First-principles data

AlAsSiSe [P3m1]; MACE-MPA-0+D3(BJ) (machine-learned potential) (remark: without LO-TO splitting); highest zone-center phonon frequency: 460 cm-1
Rb3NaAuICl2 [Pm], sheared by +2.25% between the [100] and [010] axes; DFT-r2SCAN; energy relative to the unstrained cell: 0.344 meV/atom; shear stress: 0.131 GPa